Computed values

With r²SCAN+rVV10, we obtain for a C atom (in C3H9Si; bonded to 3 H and Si; one of 3 alike) of the adsorbed product of the step O-H* + SiMe3(NMe2) → O-SiMe3* + HNMe2 on amorphous InGaZnO4 with 6.9 OH per nm² (coverage 0.86 per nm²) (remark: one small patch, and a learned potential made the glass; the surface is metastable, as it has a lower form; the product may have lower forms) a bond length C-H of 1.09 Å, a bond length C-Si of 1.87 Å and a height above the adsorbate-free surface's top heavy atom of 1.3 Å. With r²SCAN+rVV10 on rev-vdW-DF2 geometries, we obtain for an ordered monolayer of the aminosilane C12H29NSi (O-H* + R-SiMe2(NMe2) → O-SiMe2R* + HNMe2, R = octyl) on hydroxylated α-quartz SiO<sub>2</sub>(0001) (9.7 geminal silanols/nm²) (3.25 molecules per nm², 2 per cell) (remark: not checked against measurements) a reaction energy per molecule (from the uncoated surface and the gas, negative if favourable) of -0.78 eV.